Simulation summary

Within DFT-LDA, ordered Ge0.8Si0.2 in C2/m is found to have a formation energy per atom of 0.01 eV atom⁻¹.